Task: estimate the DFT-PBEsol result for dicobalt carbide (space group Pnnm).
Answer: Debye temperature ΘD from the average sound velocity 616.4 K